Calculated properties

Q: What does r2SCAN give for Pt2Ge5 (C2/c, monoclinic)?
A: The average Bader volume per Pt atom is 21.3 Å³ and the average Bader volume per Ge atom is 16.3 Å³.

Q: What does r2SCAN give for lacunar spinel GaV4Se8 (F-43m, cubic)?
A: The average Bader volume per Ga atom is 14.6 Å³, the average Bader volume per V atom is 10.3 Å³ and the average Bader volume per Se atom is 26.2 Å³.

Q: What does r2SCAN give for CaZn3Si (Imma)?
A: The average Bader volume per Ca atom is 14.0 Å³, the average Bader volume per Zn atom is 18.0 Å³ and the average Bader volume per Si atom is 22.8 Å³.

Task: estimate the r2SCAN result for Rb4IrO5 (I4, tetragonal).
Answer: average Bader volume per Rb atom 25.8 Å³, average Bader volume per Ir atom 14.0 Å³ and average Bader volume per O atom 16.4 Å³

Q: What does r2SCAN give for type-II clathrate elemental silicon (Fd-3m, cubic)?
A: The average Bader volume per Si atom is 22.0 Å³.

Task: estimate the r2SCAN+rVV10 result for C14H12N2O4 (P-1).
Answer: average Bader volume per C atom 9.3 Å³, average Bader volume per H atom 5.0 Å³, average Bader volume per O atom 17.1 Å³ and average Bader volume per N atom 14.1 Å³

Q: What does r2SCAN+rVV10 give for (NH4)2MoO4 (C2/m, monoclinic)?
A: The average Bader volume per N atom is 16.3 Å³, the average Bader volume per H atom is 2.5 Å³, the average Bader volume per Mo atom is 11.4 Å³ and the average Bader volume per O atom is 18.5 Å³.

Task: estimate the r2SCAN result for Pt2InGe (Pmmn, orthorhombic).
Answer: average Bader volume per Pt atom 21.3 Å³, average Bader volume per In atom 17.7 Å³ and average Bader volume per Ge atom 13.8 Å³

Task: estimate the r2SCAN+rVV10 result for Sn6Te5S (C2/m, monoclinic).
Answer: average Bader volume per Sn atom 25.2 Å³, average Bader volume per Te atom 37.0 Å³ and average Bader volume per S atom 28.2 Å³

Task: estimate the r2SCAN+rVV10 result for RbLiNp2Te4 (Cmcm, orthorhombic).
Answer: average Bader volume per Rb atom 28.9 Å³, average Bader volume per Li atom 3.7 Å³, average Bader volume per Np atom 24.3 Å³ and average Bader volume per Te atom 48.9 Å³

Q: What does r2SCAN give for Y3GaOS (P21/m)?
A: The average Bader volume per Y atom is 17.6 Å³, the average Bader volume per Ga atom is 41.9 Å³, the average Bader volume per O atom is 13.7 Å³ and the average Bader volume per S atom is 29.3 Å³.

Task: estimate the r2SCAN result for NiMn3Cr8S16 (R3m, rhombohedral).
Answer: average Bader volume per Ni atom 13.7 Å³, average Bader volume per Mn atom 13.7 Å³, average Bader volume per Cr atom 9.7 Å³ and average Bader volume per S atom 23.4 Å³

Task: estimate the r2SCAN result for RbH2BrF8 (C2/m, monoclinic).
Answer: average Bader volume per Rb atom 27.3 Å³, average Bader volume per H atom 1.1 Å³, average Bader volume per Br atom 9.1 Å³ and average Bader volume per F atom 16.4 Å³

Q: What does r2SCAN give for Rh6PtCu (C2/m)?
A: The average Bader volume per Rh atom is 13.9 Å³, the average Bader volume per Pt atom is 15.5 Å³ and the average Bader volume per Cu atom is 10.4 Å³.

Task: estimate the r2SCAN result for Ca5In2Sn (I4/mcm, tetragonal).
Answer: average Bader volume per Ca atom 17.8 Å³, average Bader volume per In atom 50.6 Å³ and average Bader volume per Sn atom 69.4 Å³

Q: What does r2SCAN give for Sr3Mg4Ga4 (Immm)?
A: The average Bader volume per Sr atom is 21.3 Å³, the average Bader volume per Mg atom is 10.1 Å³ and the average Bader volume per Ga atom is 44.8 Å³.

Task: estimate the r2SCAN result for Ba4PtO (Cmcm, orthorhombic).
Answer: average Bader volume per Ba atom 50.6 Å³, average Bader volume per Pt atom 47.1 Å³ and average Bader volume per O atom 20.7 Å³

Task: estimate the r2SCAN+U result for Sr2CoMoO6 (Fm-3m, cubic).
Answer: average Bader volume per Sr atom 16.1 Å³, average Bader volume per Co atom 8.4 Å³, average Bader volume per Mo atom 8.1 Å³ and average Bader volume per O atom 12.6 Å³

Task: estimate the r2SCAN result for Sc4Pt3Cu (R-3m, rhombohedral).
Answer: average Bader volume per Sc atom 10.3 Å³, average Bader volume per Pt atom 26.6 Å³ and average Bader volume per Cu atom 18.8 Å³

Q: What does r2SCAN+U give for LiCaUF8 (I-4)?
A: The average Bader volume per Li atom is 3.2 Å³, the average Bader volume per Ca atom is 11.4 Å³, the average Bader volume per U atom is 13.9 Å³ and the average Bader volume per F atom is 15.0 Å³.

Task: estimate the r2SCAN result for Ta3Mo4Cr (P4/mmm, tetragonal).
Answer: average Bader volume per Ta atom 15.2 Å³, average Bader volume per Mo atom 17.4 Å³ and average Bader volume per Cr atom 12.2 Å³

Q: What does r2SCAN give for Y5Ga2B8 (P4/mbm, tetragonal)?
A: The average Bader volume per Y atom is 15.2 Å³, the average Bader volume per Ga atom is 28.3 Å³ and the average Bader volume per B atom is 10.5 Å³.

Task: estimate the r2SCAN result for Zr4V4Ni3Ru (Amm2, orthorhombic).
Answer: average Bader volume per Zr atom 15.0 Å³, average Bader volume per V atom 13.9 Å³, average Bader volume per Ni atom 15.8 Å³ and average Bader volume per Ru atom 23.1 Å³

Q: What does r2SCAN give for Sr2Cu3AuAs4 (P-4m2, tetragonal)?
A: The average Bader volume per Sr atom is 18.1 Å³, the average Bader volume per Cu atom is 14.5 Å³, the average Bader volume per Au atom is 22.7 Å³ and the average Bader volume per As atom is 23.0 Å³.

Task: estimate the r2SCAN+U result for Co2Fe3Ti(PO4)6 (R3).
Answer: average Bader volume per Co atom 9.8 Å³, average Bader volume per Fe atom 7.5 Å³, average Bader volume per Ti atom 6.7 Å³, average Bader volume per P atom 2.8 Å³ and average Bader volume per O atom 15.0 Å³

Task: estimate the r2SCAN result for Ba2PdZn3 (Fmmm, orthorhombic).
Answer: average Bader volume per Ba atom 29.0 Å³, average Bader volume per Pd atom 30.3 Å³ and average Bader volume per Zn atom 25.3 Å³

Task: estimate the r2SCAN result for MgZnGa4 (P-1, triclinic).
Answer: average Bader volume per Mg atom 6.8 Å³, average Bader volume per Zn atom 17.4 Å³ and average Bader volume per Ga atom 21.3 Å³

Task: estimate the r2SCAN+rVV10 result for Y8ZnP3Te4 (R-3m).
Answer: average Bader volume per Y atom 16.3 Å³, average Bader volume per Zn atom 32.3 Å³, average Bader volume per P atom 32.0 Å³ and average Bader volume per Te atom 39.3 Å³

Q: What does r2SCAN give for Sc2IrPdGa4 (Amm2, orthorhombic)?
A: The average Bader volume per Sc atom is 11.4 Å³, the average Bader volume per Ir atom is 24.3 Å³, the average Bader volume per Pd atom is 21.1 Å³ and the average Bader volume per Ga atom is 16.4 Å³.

Task: estimate the r2SCAN result for MgPd4Pt2 (C2/m, monoclinic).
Answer: average Bader volume per Mg atom 5.2 Å³, average Bader volume per Pd atom 16.4 Å³ and average Bader volume per Pt atom 17.4 Å³

Q: What does r2SCAN+rVV10 give for K4PaPu3S8 (R-3m, rhombohedral)?
A: The average Bader volume per K atom is 21.0 Å³, the average Bader volume per Pa atom is 20.7 Å³, the average Bader volume per Pu atom is 21.4 Å³ and the average Bader volume per S atom is 32.6 Å³.

Q: What does r2SCAN+rVV10 give for Tl3U3NpS8 (R-3m)?
A: The average Bader volume per Tl atom is 31.5 Å³, the average Bader volume per U atom is 20.9 Å³, the average Bader volume per Np atom is 20.6 Å³ and the average Bader volume per S atom is 30.0 Å³.